{"formula": "PbSnO3 (4H)", "case": "fully optimized at 0 GPa, P31c space group", "xc": "r²SCAN+rVV10", "remark": "not checked against measurements; the 4H hexagonal cell's phonons weren't tested", "⟨Pb–X⟩ bond length [Å]": 2.546, "Pb effective coordination number": 5.5, "⟨Sn–X⟩ bond length [Å]": 2.068, "Sn effective coordination number": 5.9}
{"formula": "(2×2) phase of fcc-site O on Ir(111) at 1/4 ML coverage", "case": "N atom (bonded to 2 C and Hf; one of 2 alike) of intact adsorbed Hf(NMe2)4, at a coverage of 0.98/nm²", "xc": "r²SCAN+rVV10", "length of the N–C bond [Å]": 1.45, "length of the N–Hf bond [Å]": 2.05, "height h above the top non-H atom of the adsorbate-free slab [Å]": 2.6}
{"formula": "Hf0.5Zr0.5O2 in the polar orthorhombic Pca2_1 structure doped with Sn at 6.25% of cation sites and containing uncompensated O vacancies at 3.12% of O sites", "case": "zero stress, single Hf15Zr15Sn2O62 SQS, homogeneous polarization switching via Pbcm, O ions crossing the cation planes", "xc": "DFT (LDA)", "remark": "the same calculation in r2SCAN+rVV10 missed its lab check; real films switch at far lower fields", "homogeneous-switching coercive field from the path's steepest slope, forward [MV/cm]": 14.9, "theoretical intrinsic coercivity from the steepest slope of the polarization-reversal path, backward [MV/cm]": 15.1}
{"formula": "alpha-gallium(III) nitride", "case": "Rh_i, ground-state configuration in each charge state", "xc": "DFT-r2SCAN", "remark": "not checked against measurements", "(+/0) level relative to the valence band maximum [eV]": 1.29, "pressure dependence of the (+1/0) level above EV, d(ET − EV)/dP [meV/GPa]": 21, "pressure coefficient of EC − ε(+1/0) [meV/GPa]": 15}
{"formula": "bare TiN(100) slab", "case": "full inhibitor layer of acetylacetone (enol) (bound by Hacac → C5H7O2* + ½ H2), 1.78 nm² slab cell, inhibitor loading 3.4 molecules/nm²", "xc": "rev-vdW-DF2//r²SCAN+rVV10", "remark": "r2SCAN+rVV10 missed its lab check on layers' densities and losses; its electronic state is in doubt", "mean energy of reaction per molecule [eV]": -1.92, "reaction energy for re-adsorption of the most weakly bound molecule [eV]": -1.67}
{"formula": "gas-phase reaction Si(nPr)F3 → SiHF3 + propene", "xc": "PBE0-D3(BJ)", "remark": "not checked against measurements", "molar enthalpy of reaction, Δ_rH_m, at 298 K [kJ/mol]": 145.2, "entropy change of the reaction at 298 K and 1 bar [J/(mol K)]": 162}
{"formula": "α-aluminium oxide", "case": "Fe_Al, spin magnetic moments of 2 and 3 μB in charge states +1 and 0, respectively, metastable in charge state 0", "xc": "DFT-HSE06", "remark": "a lower electronic state was found; such energies were too low in their lab check", "Eem for electron capture at q = +1 (vertical, if radiative) [eV]": 4.65, "vertical optical transition energy for electron ionization at q = 0 [eV]": 7.30, "vertical emission energy for radiative capture of a hole by the defect in charge state 0 [eV]": 0.81, "Franck-Condon photoionization energy for hole release from charge +1 [eV]": 3.46}
{"formula": "C2H3⁻ formation by dissociative electron capture in gaseous GeH2(vinyl) with loss of neutral GeH2", "xc": "CCSD(T)//ωB97X-D3(BJ)", "remark": "not checked against measurements", "Eth (thermochemical, 0 K) [eV]": 1.89}